{"formula": "WNiSi2", "sg": "Cm", "xc": "r2SCAN meta-GGA", "W-site bond length averaged over the 13 nearest neighbours [angstrom]": 2.687}